Calculations on NiZnAl$_{4}$(0001) (No. 166) (spin polarisation off) with PBEsol yield a specific surface energy of 1.2 J/m^2.
Calculations on Ru$_{2}$ZnAs$_{2}$(1 1 3) (No. 116) with r2SCAN (remark: perhaps lowered by a distortion) yield a specific surface energy of 1.5 J/m^2.
Calculations on Ba$_{2}$SnSbO$_{6}$(1 1 2) (No. 139) with r2SCAN+rVV10 yield a specific surface energy of 1.1 J/m^2.
Calculations on Cs$_{3}$TaSb$_{8}$(3 1 $\bar{1}$) (No. 5) with r2SCAN+rVV10 yield a specific surface energy of 0.2 J/m^2.